GGA-PBE gives WMoSi4 [C2/m] (+2.25% (001) biaxial strain) an a-axis lattice constant of 8.705 Å, a lattice parameter b of 3.298 Å, a c of 6.416 Å, a crystal density of 7.674 g/cm³, an average nearest-neighbor distance ⟨dNN⟩ of 2.636 Å and a min. W–1NN distance of 2.638 Å.